DFT results

At the RPBE level, the Co-doped Σ17(410)[001] symmetric tilt grain boundary in fcc Cu (A = 0.79 nm² per solute) (remark: the same calculation in r2SCAN missed its lab check) shows a segregation energy from a substitutional site in bulk Cu (negative if bound) (most stable site) of 0.07 eV.